First-principles data

According to r²SCAN shifted to the HSE06 gap, RuUS₃ (#62) has a n∞ of 3.74, a high-frequency dielectric constant ε∞ of 14.0, a real refractive index (589 nm) of 4.36, an optical anisotropy Δn in the long-wavelength limit of 0.220, a refractive-index anisotropy at 589 nm of 1.322 and an E_onset (direct absorption, α = 1/μm) of 1.61 eV.
According to DFT-r2SCAN, ZnRb₂Ge₂O₆ (#20) has a per-atom electron population of the occupied Ge(4p) states of 1.0, a DOS-weighted average of E − E_VBM over occupied Ge 4p states of -3.82 eV, a per-atom electron population of the occupied O(2p) states of 5.1 and a DOS-weighted average of E − E_VBM over occupied O 2p states of -2.06 eV.
At the r²SCAN + spin-orbit coupling level, MnV2O5 (Cmcm) shows a m_orb(Mn) for M ∥ c of -0.003 μ_B, a m_orb(V) for M ∥ c of -0.016 μ_B, an orbital contribution to the Mn magnetic moment with spins oriented along [1 0.41 0] of -0.006 μ_B and an orbital contribution to the V magnetic moment with spins oriented along [1 0.41 0] of -0.019 μ_B.
According to DFT-HSE06, CoBiS (#198) has a calculated electronic band gap of 0.95 eV.
According to DFT-r2SCAN, Sn-119 Moessbauer spectrometry of SnInNi (#216) has a δ(Sn) relative to CaSnO₃ or SnO₂ of 1.80 mm/s and a QS(Sn) of 0.00 mm/s.
At the DFT-r2SCAN level, PtNi₄Ta (#216) shows a Ni-site μ_spin magnitude (incl. SOC) of 0.29 μ_B and a net μ_spin (SOC) of 0.96 μB per formula unit.
According to r²SCAN shifted to the HSE06 gap, CaLiSb (#62) has a n∞ of 2.99, a high-frequency dielectric constant ε∞ of 8.95, a real refractive index (589 nm) of 3.68, an optical anisotropy Δn in the long-wavelength limit of 0.023, a refractive-index anisotropy at 589 nm of 0.070 and an E_onset (direct absorption, α = 1/μm) of 1.83 eV.
According to DFT-r2SCAN, NbVW2 (F-43m) has a modulus of elasticity in shear of 68.7 GPa, an elastic modulus (E) of 189 GPa, a transverse contraction ratio of 0.37, a theoretical density of 13.5 g/cm³, a bulk modulus of 248 GPa and a universal anisotropy index A^U of 0.61.